Task: estimate the SevenNet-0 (machine-learned potential) result for the (11-20) surface of Ti4SiC2Sb (space group P-6m2) (4.7 Å film).
Answer: surface energy 1.72 J/m^2

Task: estimate the LDA result for a (10-11)-oriented surface of hexagonal triiron aluminide (space group P6_3/mmc, #194) (t_film = 9.0 Å) (remark: doubtful: it includes the strain energy of another functional's geometry).
Answer: surface energy 2.81 J/m^2

Task: estimate the HSE06 result for a (1 0 0)-oriented surface of tetragonal Pb4SnS5 (space group I4/m, #87) (t_film = 18.6 Å) (remark: doubtful: the cells may differ in a second way, such as a distortion that only some of them made, so their differences needn't come from the stated change).
Answer: surface energy 0.18 J/m^2

Task: estimate the PBEsol result for the (100) surface of AgCu4Al2 (space group I4/mmm) (4.5 Å film).
Answer: surface energy 1.70 J/m^2

Q: What does PBEsol give for a (1 0 0)-oriented surface of orthorhombic Ga3Al2P3Sb2 (space group Imm2, #44) (t_film = 8.1 Å)?
A: The surface energy is 0.71 J/m^2.

Task: estimate the LDA result for a (1 1 0)-oriented surface of cubic HfCrFeAl (space group F-43m, #216) (t_film = 4.3 Å) (remark: doubtful: it includes the strain energy of another functional's geometry).
Answer: surface energy 2.50 J/m^2

Q: What does HSE06 give for a (10-11)-oriented surface of trigonal Ni2H (space group P-3m1, #164) (t_film = 9.6 Å) (remark: doubtful: it includes the strain energy of another functional's geometry)?
A: The surface energy is -0.03 J/m^2.

Task: estimate the PBEsol result for a (10-10)-oriented surface of trigonal CuPd6AuSn4 (space group P-3m1, #164) (t_film = 11.7 Å).
Answer: surface energy 1.17 J/m^2

Task: estimate the r2SCAN+rVV10 result for a (1 1 0)-oriented surface of tetragonal RbCl2F (space group P4/mmm, #123) (t_film = 14.0 Å).
Answer: surface energy 0.17 J/m^2

Task: estimate the r2SCAN result for the (010) surface of Ta3V2Mo3 (space group Immm) (4.5 Å film).
Answer: surface energy 2.84 J/m^2

Q: What does optB88-vdW give for a (1 1 0)-oriented surface of tetragonal ZrTi4 (space group I4/m, #87) (t_film = 13.9 Å) (remark: doubtful: it includes the strain energy of another functional's geometry)?
A: The surface energy is 2.10 J/m^2.

Q: What does PET-OMAD-S (machine-learned potential) give for a (10-10)-oriented surface of hexagonal Ta2RuN3 (space group P-62m, #189) (t_film = 17.7 Å)?
A: The surface energy is 3.14 J/m^2.

Q: What does r2SCAN give for a (1 1 0)-oriented surface of tetragonal Pd3NiCu2 (space group P4/mmm, #123) (t_film = 6.2 Å) (remark: doubtful: it includes the strain energy of another functional's geometry)?
A: The surface energy is 1.64 J/m^2.

Task: estimate the LDA result for the (110) surface of Y3Cu2Al (space group P4/mmm) (9.7 Å film) (remark: doubtful: it includes the strain energy of another functional's geometry).
Answer: surface energy 1.31 J/m^2

Task: estimate the HSE06 result for a (1 0 1)-oriented surface of tetragonal Ti5GaSb2 (space group I4/mcm, #140) (t_film = 6.9 Å) (remark: doubtful: it includes the strain energy of another functional's geometry).
Answer: surface energy 1.72 J/m^2

Q: What does r2SCAN give for the (100) surface of rammelsbergite (NiAs2) (space group Pnnm) (7.1 Å film)?
A: The surface energy is 1.36 J/m^2.

Task: estimate the HSE06 result for a (1 0 0)-oriented surface of tetragonal TiPd3 (space group I4/mmm, #139) (t_film = 3.9 Å) (remark: doubtful: it includes the strain energy of another functional's geometry).
Answer: surface energy 1.79 J/m^2

Task: estimate the r2SCAN result for the (100) surface of LaYBC2 (space group I4mm) (11.2 Å film) (remark: doubtful: the cells may differ in a second way, such as a distortion that only some of them made, so their differences needn't come from the stated change).
Answer: surface energy 1.42 J/m^2

Task: estimate the PBEsol result for a (11-20)-oriented surface of rhombohedral NaYSSe (space group R3m, #160) (t_film = 8.0 Å).
Answer: surface energy 0.79 J/m^2

Q: What does MS-PBEl give for a (0 1 0)-oriented surface of monoclinic CdZnSSe (space group Pm, #6) (t_film = 18.1 Å) (remark: doubtful: it includes the strain energy of another functional's geometry)?
A: The surface energy is 0.20 J/m^2.

Task: estimate the PBEsol result for a (10-10)-oriented surface of anti-NiAs-type rhodium monoboride (t_film = 8.7 Å).
Answer: surface energy 2.77 J/m^2

Q: What does LDA give for a (0 1 0)-oriented surface of orthorhombic Pd4Ni2Ge2Si (space group Amm2, #38) (t_film = 10.9 Å) (remark: doubtful: it includes the strain energy of another functional's geometry)?
A: The surface energy is 1.93 J/m^2.

Q: What does HSE06 give for the (11-20) surface of W4C3 (space group R-3m) (4.5 Å film) (remark: doubtful: it includes the strain energy of another functional's geometry)?
A: The surface energy is 2.64 J/m^2.

Task: estimate the HSE06 result for the (100) surface of MgAuCu2 (space group I4/mmm) (3.9 Å film) (remark: doubtful: it includes the strain energy of another functional's geometry).
Answer: surface energy 1.18 J/m^2